Calculated properties

As measured, HfO2 (phase not stated) has a band gap of 5.8 eV (approximate value). At the HSE06@PBE level, cubic HfO2 (Fm-3m) shows a computed bandgap of 5.64 eV.
At the GLLB-SC level, Mg₃SeTe₂ (P6₃mc) shows a computed bandgap of 3.86 eV.
According to GGA-PBEsol, chromium monocarbide (I4/mmm) (on the lattice of CrN) has a computed bandgap of 0.00 eV.
According to r²SCAN, WHfO₄ (Pmn2₁) (+1.2% biaxial strain in the (001) plane) has a computed bandgap of 0.00 eV.
At the HSE level, GeZrO₃ (Pm-3m) shows a computed bandgap of 2.50 eV.
Measurements on AlN (F-43m) find a band gap of 5.34 eV (zinc blende, indirect). At the PW91 level, AlN (F-43m) shows a computed bandgap of 3.33 eV.
At the GGA-PBE level, Al₂Zn₃Pd₃ (Pmm2) (at 6 GPa) shows a computed bandgap of 0.00 eV.
According to PBE+D3(BJ), ReMoW₂Se₈ (P3m1) (+2% uniaxial strain along [1-100], other dimensions held) has a computed bandgap of 0.00 eV.
In experiments on Si0.5Ge0.5 (alloy, amorphous), the optical gap is 1.45 eV (film, hydrogenated a-Si,Ge:H, about 50 at.% Ge, glow discharge, Tauc plot). At the GGA-PBE level, ordered Si₀.₅Ge₀.₅ (P-6m2) (+2.4% biaxial strain in the (10-10) plane, other dimensions held) shows a computed bandgap of 0.00 eV.
According to rSCAN, LuNi2Si2 (I4/mmm) (-3% biaxial strain in the (001) plane) has a computed bandgap of 0.00 eV.
At the GFN1-xTB (tight binding) level, ordered W₀.₇₅Mo₀.₂₅Se₂ (P-6m2) (remark: doubtful: it relaxed to a cell whose proportions differ from the given one's by over 8%) shows a computed bandgap of 1.10 eV.
At the HSE06@PBE level, orthorhombic zinc silicon nitride (-3% uniaxial strain along [010]) shows a computed bandgap of 5.03 eV.